Computed values

1. amorphous In-Ga-Zn oxide (In:Ga:Zn = 3:1:1), O atom (bonded to 3 In and 1 Zn at 2.09 to 2.19 Å), defect-free, quenched sample 6: DFT-r2SCAN (remark: such values missed their lab check; a learned potential made the glass) ¹⁷O quadrupole coupling constant (C_Q) -1.81 MHz, EFG asymmetry parameter η 0.46
2. amorphous ternary oxide containing gallium and zinc in a mole ratio of 5 to 1, O atom (bonded to 2 Ga and 1 Zn; 2.87 Å from the defect) at two interstitial H from a split H2 (charge 0; as one H on metal and a hydroxyl; the metals nearest to either H are Ga at 1.6 Å, Ga at 2.4 Å, Ga at 2.5 Å, Zn at 2.8 Å and Ga at 3.0 Å): HSE06 on r2SCAN geometries (remark: such values missed their lab check; a learned potential made the glass) ¹⁷O quadrupole coupling constant (C_Q) 6.18 MHz